DFT results

compound & system & functional & remark & enthalpy relative to the separated reactants at 298 K [kJ/mol] \\
\hline
an intermediate of the gas-phase ligand exchange Ir(acac)(CO)2 + Al(CH3)2Cl → IrCl(CO)2 + Al(acac)(CH3)2 & singlet, with both the old and the new bonds; acac: acetylacetonate & ωB97M-V//ωB97X-D3(BJ) & not checked against measurements & -82.9 \\
product complex of the gas-phase silylation Ru(EtCp)(dmpd) + SiH4 → Ru(EtCp)(SiH3) + Hdmpd & singlet; Hdmpd: 2,4-dimethyl-1,3-pentadiene, dmpd: 2,4-dimethylpentadienyl & PW6B95-D3(BJ)//ωB97X-D3(BJ) & not checked against measurements & -67.4 \\
intermediate of the gas-phase reaction WCl5 + Si(NH2)4 → W(NHSi(NH2)3)Cl4 + HCl & doublet, whose only reacting bonds are the old H-N and the new W-N; second reactant: a molecular model of an amino group; surface modeled: silicon nitride & PW6B95-D3(BJ)//ωB97X-D3(BJ) (ωB97X-V for some structures) & not checked against measurements; strong spin-orbit coupling is left out & -43.8 \\
pre-reactive complex for the protonolysis reaction RhCl₃ + HI → RhCl₂I + HCl in the gas phase & S = 0 & PW6B95-D3(BJ)//ωB97X-D3(BJ) & not checked against measurements; a ground state's spin is unsure & -54.0 \\
reactant complex of the gas-phase protolysis Ru(EtCp)(dmpd) + HCOOH → Ru(EtCp)(HCOO) + Hdmpd & singlet; Hdmpd: 2,4-dimethyl-1,3-pentadiene, dmpd: 2,4-dimethylpentadienyl & r2SCAN-D4//ωB97X-D3(BJ) & not checked against measurements & -39.5 \\
pre-reactive complex for gas-phase ligand exchange between AlF$_{3}$ and SiCl$_{4}$ to form AlClF$_{2}$ and SiCl$_{3}$F & multiplicity: singlet & ωB97M-V//ωB97X-D3(BJ) & not checked against measurements & -40.6 \\
gas-phase complex of MoOF$_{4}$ with HOSiH$_{2}$OSiH$_{2}$OH prior to their reaction to form Mo(OSiH$_{2}$OSiH$_{2}$OH)(OH)F$_{4}$ & singlet; second reactant: a molecular model of a pair of neighbouring silanols; surface modeled: silica & PBE0-D3(BJ)//ωB97X-D3(BJ) & not checked against measurements & -72.1 \\
an intermediate of the gas-phase ligand exchange Al(CH3)2Cl + AlI3 → Al(CH3)ClI + Al(CH3)I2 & singlet, with both the old and the new bonds & r2SCAN-D4//ωB97X-D3(BJ) & not checked against measurements & -86.3 \\